rhombohedral Ba₂SrReO₆ (space group R3̄, No. 148) was studied in r2SCAN, where its V/N equals 16 Å^3/atom. Within r2SCAN, LaBO3 (space group R3m) is found to have an electron effective mass for density of states calculations of 2.6 m_0, an effective DOS N_c (T = 300 K) of 1e+20 cm⁻³, a gap to the next-higher conduction band of 0.20 eV, a hole mass of 1.3 m_0, a hole density-of-states effective mass of 1.6 m_0 and an effective density of states at the valence band edge at 300 K of 4.8e+19 cm⁻³. PtAt2Br2 (space group Cmmm) was studied in r²SCAN+rVV10 shifted to the HSE06 gap, where its calculated onset energy in excess of the band gap E_g equals 0.32 eV, its direct absorption onset at α = 10 μm⁻¹ equals 1.73 eV, its α_direct at λ = 589 nm equals 26 per μm and its theoretical maximum power conversion efficiency of a 0.5 μm thick solar cell from direct absorption equals 17.6 %. Within r²SCAN+rVV10, orthorhombic CsTlPb₂Cl₆ (space group Amm2, No. 38) is found to have an energy above the hull (EAH) of 53 meV/atom, an energy of cohesion of 3.28 eV atom⁻¹, a crystallographic density D_x of 4.75 g cm⁻³ and a heat of formation with spin-orbit effects included of -1.478 eV atom⁻¹. cubic MgCo₂S₄ (space group Fd3̄m, No. 227) was studied in r2SCAN, where its r²SCAN energy gap without spin-orbit interaction equals 1.15 eV. Within r2SCAN, cubic AgNi₅Se₈ (space group F4̄3m, No. 216) is found to have a V/N of 19 Å^3/atom. monoclinic AsSe₂ (space group C2, No. 5) was studied in HSE06, where its calculated bandgap equals 1.8 eV. ZrCoGe (space group Pnma) was studied in r2SCAN, where its K_0 equals 149 GPa.